According to hybrid DFT (HSE06), SbCl3 (space group P63/mmc) has a calculated least direct gap of 3.88 eV.
According to r2SCAN+U, NiSnF6 (space group R-3) has a calculated least direct gap of 4.54 eV.
In the lab, Ga2Se3 (α, sphalerite, F-43m) shows a smallest direct gap of 2.1 eV. According to hybrid DFT (HSE06), orthorhombic gallium(III) selenide (space group #44) has a calculated least direct gap of 1.68 eV, a density of 4.88 g/cm³ and an energy above competing phases of 6 meV/atom.
According to hybrid DFT (HSE06), KNaTe (space group Pnma) has a calculated least direct gap of 2.82 eV.
At the hybrid DFT (HSE06) level, rhombohedral K₂B₁₂H₃Br₉ (space group #146) shows a calculated least direct gap of 4.93 eV.
At the hybrid DFT (HSE06) level, Li2BeGeO4 (space group Pc) shows a calculated least direct gap of 6.60 eV.
At the DFT (r2SCAN) level, monoclinic Na₃LuSb₂F₁₂ (space group #7) shows a calculated least direct gap of 5.00 eV.
Measurements on TlSbS2 (P-1) find a smallest direct gap of 1.69 eV (300 K, reflectivity). At the hybrid DFT (HSE06) level, TlSbS2 (space group C2/c) shows a calculated least direct gap of 1.82 eV.
According to hybrid DFT (HSE06), monoclinic silver plumbite (space group #15) has a calculated least direct gap of 2.64 eV.
At the hybrid DFT (HSE06) level, orthorhombic GeSeS (space group #59) shows a calculated least direct gap of 1.34 eV.
According to r2SCAN+rVV10, orthorhombic silver zinc tin sulfide (space group #33) has a calculated least direct gap of 1.00 eV.
At the hybrid DFT (HSE06) level, CsAlTiO4 (space group I-4) shows a calculated least direct gap of 6.07 eV.